First-principles data

1. Gd$_{4}$PtHg$_{2}$Ga [Pmmm, #47], under uniaxial strain of -0.75% in the [010] direction: r2SCAN lowest Γ-point phonon frequency excluding acoustic modes (imaginary reported as negative) 12.98 1/cm
2. UO$_{2}$H$_{2}$ [R$\bar{3}$m, #166]: r²SCAN+D3(BJ) mass density 6.111 g/cm^3, avg. NN distance r$_{NN}$ 1.957 Å, cell length a 3.938 Å, unit cell dimension c 16.52 Å, ⟨d⟩ from the H site to its 6 NNs 2.273 Å
3. Bi$_{2}$Ge$_{3}$S$_{3}$Te$_{3}$ [R3m, #160]: HSE06 DOS near E$_{F}$ (about ±0.4 eV) 0.197 states/eV per atom
4. C$_{4}$H$_{6}$O$_{2}$ [P2$_{1}$/c, #14]: HSE06+D3 mean atomic volume 9.1 Å³/atom
5. ordered MgW$_{0.5}$Mo$_{0.5}$ [P4mm, #99]: PBEsol mean atomic volume 18.0 Å³/atom
6. ScHI$_{2}$ [R3m, #160], [1$\bar{1}$00], [0001] shear strain component = +4.5%: LDA directional harmonic mean hole mass ⟨1/m$_{h}$*⟩⁻¹ 1.022 m_0, strain-induced change in total energy 1.351 meV per atom, shear stress 0.464 GPa
7. Sc$_{3}$Ni [Cmcm, #63], -4.5% isotropic strain within the (001) plane: r2SCAN longest Sc–X distance (X = first-shell neighbor) 2.577 Å, ε$_{zz}$ (z normal to the (001) plane) 4.427 %
8. Pd$_{2}$Sn$_{3}$ [P6$_{3}$/mmc, #194]: SevenNet-l3i5 (machine-learned potential) mean atomic volume 22.2 Å³/atom
9. Co3GaAl2In [C2/m], -4.5% biaxial strain in the (001) plane: PBEsol cell length a 5.528 Å, unit-cell parameter b 7.882 Å, unit cell dimension c 4.922 Å, mass density 7.606 g/cm^3, avg. NN distance r$_{NN}$ 2.407 Å, minimum distance from Ga to its nearest neighbors 2.407 Å
10. CoPSe [P21/c], +2.4% biaxial strain in the (100) plane, other dimensions held: HSEsol theoretical lowest direct band-gap energy E$_{dir}$ 1.392 eV
11. NaAg$_{2}$AlH$_{6}$ [Fm$\bar{3}$m, #225]: PBEsol formation energy from the elements 0.41 eV/atom
12. PtBiSe [Pmn21], +1.5% shear strain between [001] and [100]: WC DOS near E$_{F}$ (about ±0.2 eV) 0.530 states/eV per atom
13. ScSb3Se4Te2 [Cm], -2% uniaxial strain along [010]: HSE06+D3 theoretical energy gap 0.95 eV
14. Al2Ga2S5Se [C2], +1.5% biaxial strain in the (001) plane: HSE06 mean atomic volume 18.5 Å³/atom
15. BaSrSnO$_{4}$ [Cmcm, #63]: rigid-ion Morse (force field) (remark: without LO-TO splitting) top zone-centre optical mode 835 1/cm
16. MgY2Pd3 [P4/mmm]: PET-OMat-S (machine-learned potential) polycrystalline shear modulus in the Voigt-Reuss-Hill approximation 31.81 GPa, VRH-averaged elastic modulus E 84.98 GPa, elastic constant C$_{11}$ 120.4 GPa, elastic constant C$_{12}$ 69.16 GPa, elastic constant C$_{13}$ 66.75 GPa, elastic constant C$_{33}$ 130.6 GPa
17. Li3SbSSe3 [R3m]: r2SCAN polycrystalline shear modulus in the Voigt-Reuss-Hill approximation 5.22 GPa, VRH-averaged elastic modulus E 13.04 GPa, elastic constant C$_{11}$ 14.84 GPa, elastic constant C$_{12}$ 4.19 GPa, elastic constant C$_{13}$ 6.49 GPa
18. Mg2Y3Al [P-3m1], on the lattice of Mg2Y3In: PBEsol DOS near E$_{F}$ (about ±0.2 eV) 0.982 states/eV per atom, polycrystalline shear modulus in the Voigt-Reuss-Hill approximation 29.60 GPa, VRH-averaged elastic modulus E 72.92 GPa, elastic constant C$_{11}$ 100.5 GPa, elastic constant C$_{12}$ 24.45 GPa, elastic constant C$_{13}$ 11.85 GPa
19. C$_{18}$H$_{14}$O$_{2}$S$_{2}$ [P$\bar{1}$, #2]: r²SCANh theoretical energy gap 1.62 eV
20. In2SnI4 [C2/m]: WC formation energy from the elements -0.58 eV/atom
21. Ta$_{2}$WN$_{3}$ [P$\bar{6}$, #174]: PET-OMat-S (machine-learned potential) formation energy from the elements -0.82 eV/atom
22. TiPt$_{5}$P [P4/mmm, #123], +2% isotropic strain within the (001) plane: LDA DOS near E$_{F}$ (about ±0.2 eV) 0.667 states/eV per atom
23. Ni$_{2}$MoS$_{2}$Se$_{4}$ [P3m1, #156], in the V$_{2}$MoS$_{2}$Se$_{4}$ lattice: HSE06 theoretical energy gap 0.00 eV
24. Ni$_{2}$GeS$_{4}$ [Fd$\bar{3}$m, #227], +3% isotropic strain within the (001) plane: vdW-DF3-opt1 theoretical energy gap 0.00 eV